DFT results

* CaCu2Se2 [P-3m1]: DFT (PBEsol) effective mass of electrons 0.10 m0
* FeSbTe [P21/c], +1.5% uniaxial strain along [100]: DFT (PBEsol) effective mass of electrons 1.69 m0
* cubic double perovskite Sr2AlNbO6, (001) biaxial strain, ε = +1.5%: LAK effective mass of electrons 1.00 m0
* Ba2InO3F [P4/nmm]: DFT (PBEsol) effective mass of electrons 0.36 m0
* Hf2GeSiO8 [P-4m2]: mBJ effective mass of electrons 0.70 m0
* SnSi2O6 [C222], (001) biaxial strain, ε = -2.4%: rev-vdW-DF2 effective mass of electrons 0.59 m0
* Rb2SrZn2S4 [C2/m]: TASK effective mass of electrons 0.57 m0
* C7H7NO2Se4 [P21/c]: rVV10 (remark: doubtful) effective mass of electrons 3.77 m0
* Ba2GeTe3 [P-3m1]: DFT-LDA effective mass of electrons 0.24 m0
* Pb3STe2 [Immm], (010) biaxial strain, ε = -1.5%: GLLB-SC (remark: doubtful) effective mass of electrons 0.17 m0
* Cs2KHSe2O8 [C2/m]: DFT (PBEsol) effective mass of electrons 0.57 m0
* Cs4Mg2Cd2Sb3As [Fmm2], pressurized to 0.5 GPa: DFT (r2SCAN) effective mass of electrons 0.21 m0
* Y6WO12 [R-3], +1% [0001] uniaxial strain: TASK (remark: doubtful) effective mass of electrons 7.53 m0
* rosiaite (PbSb2O6), pressurized to 7.5 GPa: DFT-LDA effective mass of electrons 0.46 m0
* Mg2Al2Se5 [P-3m1], sheared by +3% between the [1-100] and [0001] axes: TM effective mass of electrons 0.21 m0
* Li4Ba2SrCaP4 [C2/m], +1.5% axial strain along [100] at fixed cross-section: DFT (r2SCAN) (remark: doubtful) effective mass of electrons 0.53 m0
* SrCu2SiS4 [P-42c], pressurized to 1.5 GPa: DFT (r2SCAN) (remark: doubtful) effective mass of electrons 0.42 m0
* In3GaAl6As6Sb4 [C2]: DFT (PBEsol) effective mass of electrons 0.06 m0
* BaAl2B2O7 [Cmcm]: r²SCAN+rVV10 effective mass of electrons 0.45 m0
* FeAsP [P2/m]: mBJ effective mass of electrons 1.23 m0
* C10H12P2O4 [P-1], pressurized to 2 GPa: r²SCAN+D3(BJ) effective mass of electrons 1.35 m0
* Cd4S2SeTe [P-4m2]: DFT (PBEsol) effective mass of electrons 0.07 m0
* β-WO3 [Pbcn], +2.4% [001] uniaxial strain: DFT (PBEsol) (remark: doubtful) effective mass of electrons 0.37 m0; vs lab value: unstrained WO3 (P21/c): electron mass 0.9 m_e (298 K, approximate value)
* C6H8O4 [P1], at 3 GPa: rVV10 (remark: doubtful) effective mass of electrons 2.40 m0